When the GaS/ZrSSe vdW heterojunction is calculated with HSE06 with r²SCAN's spin-orbit shift, the theoretical lower sheet's gap is 1.376 eV and the theoretical upper sheet's gap is 3.297 eV.
When CoAl(110) in contact with OsB2(210) is calculated with r²SCAN+rVV10, the work of separation is 3.65 J/m², the work of adhesion (at most twice the metal's surface energy) is 3.65 J/m², the contact angle is 69 degrees and the spacing is 1.31 Å.